Calculated properties

amorphous InGaZnO4 quenched at 270 K/ps, O atom (bonded to 2 In and 2 Zn at 1.96 to 2.20 Å), defect-free, melt-quenched sample 6
functional: HSE06 on r²SCAN geometries
remark: such values missed their lab check; a learned potential made the glass
quadrupole coupling C_Q of ¹⁷O: 3.62 MHz

amorphous In-Ga-Zn oxide (In:Ga:Zn = 3:1:2), O atom (bonded to 1 In, 1 Ga and 2 Zn; 3.08 Å from the defect) at interstitial H (charge -1; as H on metal; nearest metals In at 1.7 Å, In at 3.1 Å, In at 3.3 Å, Ga at 3.6 Å and Zn at 3.7 Å)
functional: DFT-r2SCAN
remark: not checked against measurements; a learned potential made the glass; usually not the lowest form at this charge; without the cell's charged background, about 0.2 eV higher per unit of positive charge; with the core hole its sign may differ
initial-state O 1s binding-energy shift (relative to its element's mean in the defect-free film): -0.01 eV
initial-state O 1s binding-energy shift (relative to the same atom without the defect): -0.28 eV